First-principles data

[diffusion Monte Carlo on cohesion (with LDA's fixed nodes)] C3H6ON2 in No. 88: atomisation energy per atom calculated with diffusion QMC = 4.48 eV per atom
[r2SCAN+U] Li4Nb2Ni3O16Sn3 in No. 8: maximum on-site magnetic moment = 1.67 μB, magnetization = 0.00 T, E(lowest non-FM order) − E(FM) = -3 meV per magnetic atom
[DFT (r2SCAN)] SrNi2Ge in P63/mmc: shear modulus G = 36 GPa, modulus of elasticity = 94 GPa
[rev-vdW-DF2] GeSe2 in No. 72: volume per atom = 28.9 Å3/atom
[DFT (r2SCAN)] (110)-oriented N5Sc4Ti surface in No. 139: surface energy per unit area = 1.32 J m⁻²
[DFT (r2SCAN)] LuNi2Ge3 in I4/mmm: calculated density = 8.87 g/cc, formation energy with respect to competing phases = 4 meV/atom, E_coh = 4.75 eV per atom, density of states at the Fermi level = 0.45 per eV per atom
[r2SCAN+rVV10] Bi2CaMg2 in No. 164: theoretical bandgap energy = 1.06 eV
[DFT (r2SCAN)] Gd3SbO3 in C2/m: ΔHf = -3.03 eV per atom
[r2SCAN+rVV10] PbPt3Se2Sn in No. 166, nonmagnetic calculation: volume per atom = 21.7 Å3/atom
[r2SCAN+rVV10] (111)-oriented C6F4O2 surface in No. 14: surface energy per unit area = 0.17 J m⁻²
[r2SCAN+rVV10] Cs4InI5 in I4: bulk modulus K = 11 GPa
[DFT (r2SCAN)] S4Ti3 in No. 12: average discharge voltage to a 0.05 V cutoff vs. Li metal = 0.81 V, specific capacity for lithium down to 0.05 V = 789 mAh/g, volume expansion on discharge to 0.05 V vs. Li metal = 95 %
[the RPA on formation and cohesion (on r2SCAN's orbitals)] AgIn8Mg2 in No. 123 (remark: from fcc In): ΔEf^RPA = -0.01 eV per atom
[DFT (r2SCAN)] BeCaHP in No. 156: bulk modulus K = 74 GPa
[r2SCAN+U] CoIn2O4 in No. 227: maximum on-site magnetic moment = 2.57 μB, magnetization = 0.00 T, E(lowest non-FM order) − E(FM) = -5 meV per magnetic atom
[r2SCAN+U+rVV10] Cu3O4Si in No. 85: bulk modulus K = 144 GPa
[r2SCANh] Mg2O4V in No. 141: theoretical smallest direct band-gap energy Eg,dir = 1.57 eV, calculated density = 3.80 g/cc, formation energy with respect to competing phases = 46 meV/atom [experiment: Mg2O4V (spinel, Fd-3m): density = 3.66 g/cm³ (X-ray density)]
[hybrid DFT (HSE06)] thortveitite-type Cd2O7V2: theoretical smallest direct band-gap energy Eg,dir = 4.20 eV
[rev-vdW-DF2] Te5Zr in No. 63: ΔHf = -0.48 eV per atom
[r2SCAN+rVV10] ordered CdSnSb1.5P0.5 in No. 5: ΔHf = -0.06 eV per atom
[DFT (r2SCAN)] Co8N in Fm-3m: net spin moment = 1.49 μB per atom
[hybrid DFT (HSE06)] ordered In0.5Ga0.5As0.5P0.5 in No. 9: theoretical bandgap energy = 1.41 eV
[DFT (r2SCAN)] Cd20NdNi2 in No. 227: ΔHf = -0.11 eV per atom
[r2SCAN+U] MnO4Se in No. 63: bulk modulus K = 62 GPa